Computed values

| Formula | Space group | Case | Theory | Remark | WF [eV] |
|---|---|---|---|---|---|
| Ca3Hf2TaN6 | C2/m | (100) surface, 20.8 Å film | SOGGA | doubtful | 1.90 |
| ZrPtZnIn | F-43m | (110) surface, 6.9 Å film | GGA-PBEsol | - | 4.37 |
| NbVC | C2/m | (010) surface, 4.5 Å film | GGA-PBEsol | - | 3.63 |
| ZrMoSi | Pnma | (100) surface, 6.9 Å film | BLYP | - | 2.16 |
| LiNbO3-type LiReO3 | - | (11-20) surface, 5.1 Å film | GGA-PBEsol | - | 4.00 |
| V2WSi6 | C222 | (001) surface, 12.7 Å film | HISS | doubtful | 4.75 |
| TaMo2B2 | P4/mbm | (100) surface, 6.1 Å film | r2SCAN meta-GGA | - | 4.41 |
| NbRh5 | - | slab cut parallel to the (100) plane, about 8 Å thick, with Ta for the outermost Nb | rev-vdW-DF2 | - | 4.88 |
| NbW3S7Se | Cm | sheet, 2 layers | rev-vdW-DF2 | doubtful | 5.98 |
| Ta3In | P4/mmm | (110) surface, 9.6 Å film | HSE06 hybrid DFT | - | 4.84 |
| TaWS3Se | - | 2D sheet | HSE06 hybrid DFT | doubtful | 5.71 |
| IrAl2 | P-62m | (10-10) surface, 18.4 Å film | r2SCAN meta-GGA | - | 4.74 |
| AsP | - | Si substituting for As in a sheet, 1 in 24 | GGA-PBEsol | - | 5.03 |
| MnRh2Sb | I4/mmm | (100) surface, 8.2 Å film | HSE06 hybrid DFT | - | 4.39 |
| NbMoSi | P-62m | (10-10) surface, 11.9 Å film | HSE06 hybrid DFT | - | 4.29 |
| Mg3PtPd2 | P4/mmm | (101) surface, 11.5 Å film | GGA-PBEsol | - | 3.73 |
| Rh4Ni5 | - | slab cut parallel to the (100) plane, about 8 Å thick ({110} on the underlying cubic axes), with Fe for the outermost Ni | GGA-PBEsol | - | 4.39 |
| Ti4Ru5Al | P4/mmm | (101) surface, 8.9 Å film | GGA-PBEsol | - | 3.71 |
| LaY5As6 | C2/m | (010) surface, 6.2 Å film | optB88-vdW | - | 3.94 |
| RhPd | - | slab cut parallel to the (0001) plane, about 9 Å thick ({0001} on the underlying hexagonal axes), with Ni for the outermost Pd | HSE06 hybrid DFT | doubtful | 3.91 |
| TaSnSe2 | P-6m2 | (11-20) surface, 6.8 Å film | HSE06 hybrid DFT | - | 4.38 |
| ZrWO4 | I41/amd | (110) surface, 3.5 Å film | r2SCAN+rVV10 | - | 3.39 |
| HfTiAuCu | P4mm | (110) surface, 4.6 Å film | DFT-LDA | - | 4.12 |
| La6AgGa | I4/mmm | (100) surface, 13.3 Å film | r2SCAN meta-GGA | - | 2.89 |
| Sr4In2Ga | - | (10-11) film, about 14 Å thick (on the ordered crystal's own axes), with Ca for the outermost Sr | optB88-vdW | - | 2.36 |
| Ti2Rh3 | I4/mmm | (001) surface, 7.5 Å film | rMS-RPBEl | - | 4.17 |
| Fe6Co | R-3m | (0001) surface, 5.7 Å film | GGA-PBEsol | - | 4.17 |
| Sr2Ir2CuSi3 | Amm2 | (010) surface, 6.3 Å film | r2SCAN meta-GGA | - | 3.71 |
| CaMnAsH | P4/nmm | (100) surface, 5.7 Å film | r2SCAN meta-GGA | doubtful | 3.18 |
| Ag2Cu2In | R-3m | (10-11) surface, 10.0 Å film | HSE06 hybrid DFT | - | 3.97 |
| Ta4WRu | - | (110) film, about 9 Å thick, with Os for the outermost Ru | HSE12s | - | 4.74 |
| Ir2In3 | P-3m1 | (0001) surface, 5.5 Å film | r2SCAN meta-GGA | - | 4.64 |